Calculated properties

crystal & space group & case & functional & remark & result \\
\hline
InAl$_{2}$P$_{2}$As & #119 & +3% biaxial strain in the (001) plane & PBEsol+D3 & - & energy relative to the unstrained cell 12.52 meV/atom; mean in-plane stress, positive in tension 2.833 GPa \\
AlBN$_{2}$ & #156 & -2.25% uniaxial strain along [1-100] & PET-OMat-S (machine-learned potential) & - & energy relative to the unstrained cell 4.679 meV/atom; uniaxial stress, positive in tension -8.132 GPa \\
breithauptite (NiSb) & #194 & +1.5% uniaxial strain along [0001] & SevenNet-l3i5 (machine-learned potential) & - & energy relative to the unstrained cell 1.379 meV/atom; uniaxial stress, positive in tension 1.662 GPa \\
3C-SiC & #216 & -3% uniaxial strain along [001], other dimensions held & Tersoff (force field) & - & energy relative to the unstrained cell 11.44 meV/atom; uniaxial stress, positive in tension -11.93 GPa \\
Li3Sb & Fm-3m & +1.6% uniaxial strain along [110] & PET-OMat-S+D3(BJ) (machine-learned potential) & - & energy relative to the unstrained cell 0.901 meV/atom; uniaxial stress, positive in tension 1.086 GPa \\
wurtzite BP & - & -3.6% biaxial strain in the (11-20) plane, other dimensions held & SevenNet-0 (machine-learned potential) & - & energy relative to the unstrained cell 36.87 meV/atom; mean in-plane stress, positive in tension -14.95 GPa \\
9R Li & R-3m & +2.25% shear strain between [11-20] and [0001] & MEAM (force field) & - & energy relative to the unstrained cell 0.142 meV/atom; shear stress 0.095 GPa \\
Ni$_{2}$Ga$_{3}$ & #164 & +1% biaxial strain in the (0001) plane & r²SCAN & doubtful & energy relative to the unstrained cell 2.529 meV/atom \\
alpha-GeTe & - & +1% biaxial strain in the (0001) plane & rSCAN & - & energy relative to the unstrained cell 1.573 meV/atom; mean in-plane stress, positive in tension 0.897 GPa \\
cuprite Cu$_{2}$O & - & +1.5% uniaxial strain along [001] & PBE+D3 & - & energy relative to the unstrained cell 0.111 meV/atom \\
GaAl$_{2}$BN$_{4}$ & #121 & -0.8% biaxial strain in the (100) plane & PET-MAD-S 1.6+D3(BJ) (machine-learned potential) & - & energy relative to the unstrained cell 1.261 meV/atom; mean in-plane stress, positive in tension -2.899 GPa \\
Os & P63/mmc & +2.25% shear strain between [0001] and [1-100] & PET-OMAD-S (machine-learned potential) & - & energy relative to the unstrained cell 4.677 meV/atom; shear stress 4.785 GPa \\
B$_{2}$AsSb & #115 & +3% biaxial strain in the (100) plane, other dimensions held & rev-vdW-DF2 & - & energy relative to the unstrained cell 25.09 meV/atom; mean in-plane stress, positive in tension 7.866 GPa \\
rock-salt MgO & - & +1.2% biaxial strain in the (001) plane & rigid-ion Morse (force field) & - & energy relative to the unstrained cell 2.637 meV/atom; mean in-plane stress, positive in tension 3.582 GPa \\
antifluorite Rb$_{2}$Se & - & +1.5% biaxial strain in the (001) plane & r²SCAN & - & energy relative to the unstrained cell 1.616 meV/atom; mean in-plane stress, positive in tension 0.408 GPa \\
tetragonal SrC$_{2}$ & #139 & -1% uniaxial strain along [110] & PBE & - & energy relative to the unstrained cell 0.609 meV/atom; uniaxial stress, positive in tension -0.893 GPa \\